DFT results

compound  system  functional  remark  result
α-cristobalite SiO2(101) with 4.9 NH2 per nm²  etch step (*O)SiF3 + HF(g) → *OH + SiF4(g) (HF breaking the last Si-O back bond; once the site has reacted with 2 HF), 1.63 nm² cell  HSE06-D3(BJ)//r2SCAN+rVV10  the surface is metastable, as it has a lower form  calculated gap of the thin slab with its surface states (before the step) 6.13 eV; highest occupied level of the slab (before the step, relative to vacuum) -6.96 eV; lowest unoccupied level of the slab (before the step, relative to vacuum) -0.83 eV; calculated gap of the thin slab with its surface states (at the transition state) 6.23 eV; calculated gap of the thin slab with its surface states (after the step, with any gaseous product gone) 6.07 eV; highest occupied level of the slab (after the step, with any gaseous product gone, relative to vacuum) -6.80 eV
β-Si3N4(0001) terminated with 6.0 NH2 and 6.0 NH groups per nm²  reaction N-H* + BEt3 → N-BEt2* + C2H6 (first ligand exchange), simulation cell of area 1.50 nm²  HSE06-D3(BJ)//r2SCAN+rVV10  -  calculated gap of the thin slab with its surface states (before the step) 4.14 eV; highest occupied level of the slab (before the step, relative to vacuum) -4.87 eV; lowest unoccupied level of the slab (before the step, relative to vacuum) -0.73 eV; calculated gap of the thin slab with its surface states (at the transition state) 4.32 eV; calculated gap of the thin slab with its surface states (after the step, with any gaseous product gone) 4.34 eV; highest occupied level of the slab (after the step, with any gaseous product gone, relative to vacuum) -5.21 eV
Br-terminated Ge(100)-(2×1) (one Br per dimer atom)  etch step (*Ge)GeBr3 + HBr(g) → *GeH + GeBr4(g) (HBr breaking the last Ge-Ge back bond; once the site has reacted with 2 Br2), in-plane cell area of 1.28 nm²  HSE06-D3(BJ)//r2SCAN+rVV10  includes the strain of a crowded layer; its k-points omit Γ, so the gap may be too wide; other bonds change too; the saddle covers only a later part of the step  calculated gap of the thin slab with its surface states (at the transition state) 1.29 eV
H-terminated Si(100)-(2×1) (one H per dimer atom)  etch step (*Si)2(*SiH)SiH → the surface without it + SiH2(g) (SiH2 leaving, with its neighbour's H), in-plane cell area of 1.18 nm²  HSE06-D3(BJ)//r2SCAN+rVV10  its k-points omit Γ, so the gap may be too wide; the saddle covers only part of the step  calculated gap of the thin slab with its surface states (at the transition state) 1.35 eV
AlN (000-1) surface, H-covered  reaction AlCH3(g) + H* → AlH(CH3)* (insertion in a surface bond) at a surface N atom, one top atom in four left bare, the rest capped with H, 1.00 nm² cell  HSE06-D3(BJ)//r2SCAN+rVV10  its k-points omit Γ, so the gap may be too wide  calculated gap of the thin slab with its surface states (before the step) 4.06 eV; highest occupied level of the slab (before the step, relative to vacuum) -4.77 eV; lowest unoccupied level of the slab (before the step, relative to vacuum) -0.71 eV; calculated gap of the thin slab with its surface states (at the transition state) 2.73 eV; calculated gap of the thin slab with its surface states (with the products adsorbed) 4.54 eV
H/Si0.5Ge0.5(100)-(2×1) at a coverage of one H on each dimer atom  etch step F2(g) → F (on a further Si) + F (on the site's own Si), with the surface's Ge-Si (the named bond) parted, and Ge-H formed (the first reaction of F2 near the Si-Ge back bond of (*Ge)2(*GeH)SiH), near the site: one Ge that starts bonded to Si at 2.39, Si at 2.40, Si at 2.44 and Ge at 2.45 Å, 1.22 nm² cell  HSE06-D3(BJ)//r2SCAN+rVV10  its k-points omit Γ, so the gap may be too wide; one random arrangement of the alloy  calculated gap of the thin slab with its surface states (before the step) 2.07 eV; highest occupied level of the slab (before the step, relative to vacuum) -5.27 eV; lowest unoccupied level of the slab (before the step, relative to vacuum) -3.20 eV; calculated gap of the thin slab with its surface states (with the products adsorbed) 1.71 eV